First-principles data

1. trigonal La3N2S (space group No. 164): isotropic Eliashberg theory in r2SCAN r2SCAN superconducting transition temperature from isotropic Eliashberg theory including any spin-orbit correction 0.0 K